First-principles data

| compound | symmetry | system | method | remark | result |
|---|---|---|---|---|---|
| C20H16Br2 | P-1 | +1.6% biaxial strain in the (001) plane | HSE06+D3 | - | lattice constant a 4.530 Å; unit-cell edge length b 7.599 Å; unit cell dimension c 12.35 Å; calculated density 1.670 g cm⁻³; ⟨d_NN⟩ 1.180 Å; shortest H–X distance (X in the first shell) 1.082 Å |
| Rh4AuMg3 | P4/mmm | - | r2SCAN meta-GGA | - | lattice constant a 4.404 Å; unit cell dimension c 6.176 Å; calculated density 9.449 g cm⁻³; ⟨d_NN⟩ 2.678 Å |
| Hf2TiSSe5 | P3m1 | +1% isotropic strain within the (0001) plane | HSE06+D3 | - | lattice constant a 3.696 Å; unit cell dimension c 18.59 Å; calculated density 6.282 g cm⁻³; ⟨d_NN⟩ 2.602 Å; shortest Se–X distance (X in the first shell) 2.577 Å; longest Se–neighbour distance in the first coordination sphere 2.663 Å |
| Y2GaAlN4 | C2/m | - | HSE06 hybrid DFT | - | lattice constant a 10.40 Å; unit-cell edge length b 3.236 Å; unit cell dimension c 5.593 Å; calculated density 5.931 g cm⁻³; ⟨d_NN⟩ 2.206 Å; lattice angle β of the conventional cell 100.5 deg |
| Nb4Mn3Fe | Pmmm | - | DFT (PBEsol) | - | lattice constant a 3.032 Å; unit-cell edge length b 4.278 Å; unit cell dimension c 8.532 Å; calculated density 8.888 g cm⁻³; ⟨d_NN⟩ 2.612 Å; shortest Mn–X distance (X in the first shell) 2.608 Å |
| Ca3LaSe4 | Cmmm | -1.5% [010] uniaxial strain | r2SCAN meta-GGA | - | lattice constant a 8.500 Å; unit-cell edge length b 11.79 Å; unit cell dimension c 4.223 Å; calculated density 4.510 g cm⁻³; ⟨d_NN⟩ 2.939 Å; shortest La–X distance (X in the first shell) 2.987 Å |
| Fe2MnPd | Fm-3m | at p = 15 GPa | DFT (PBEsol) | doubtful | lattice constant a 5.687 Å; calculated density 9.861 g cm⁻³; ⟨d_NN⟩ 2.462 Å; shortest Pd–X distance (X in the first shell) 2.462 Å; longest Pd–neighbour distance in the first coordination sphere 2.462 Å; ΔV/V -7.116 % |
| AlGaN2 | P3m1 | +2.4% [0001] uniaxial strain | DFT (PBEsol) | - | lattice constant a 3.133 Å; unit cell dimension c 5.218 Å; calculated density 4.670 g cm⁻³; ⟨d_NN⟩ 1.920 Å; shortest N–X distance (X in the first shell) 1.909 Å; longest N–neighbour distance in the first coordination sphere 1.985 Å |
| Ca5Au4Mg | P4/mmm | +2.4% uniaxial strain along [001] | r2SCAN meta-GGA | - | lattice constant a 3.621 Å; unit cell dimension c 19.24 Å; calculated density 6.665 g cm⁻³; ⟨d_NN⟩ 3.154 Å; shortest Au–X distance (X in the first shell) 3.087 Å; longest Au–neighbour distance in the first coordination sphere 3.163 Å |
| HfZrPt2Pd4 | P4/mmm | +1.6% isotropic strain within the (110) plane | r2SCAN meta-GGA | - | lattice constant a 5.625 Å; unit cell dimension c 4.102 Å; calculated density 13.90 g cm⁻³; ⟨d_NN⟩ 2.807 Å; shortest Pt–X distance (X in the first shell) 2.812 Å; longest Pt–neighbour distance in the first coordination sphere 2.879 Å |
| ZrTeSe | P1 | - | DFT (PBEsol) | - | lattice constant a 3.714 Å; unit-cell edge length b 5.707 Å; unit cell dimension c 7.322 Å; calculated density 7.068 g cm⁻³; ⟨d_NN⟩ 2.800 Å |
| C8H8ClNO6 | P-1 | at p = 6 GPa | HSE06+D3 | - | lattice constant a 4.549 Å; unit-cell edge length b 7.803 Å; unit cell dimension c 11.53 Å; calculated density 2.118 g cm⁻³; ⟨d_NN⟩ 1.161 Å; shortest H–X distance (X in the first shell) 0.987 Å |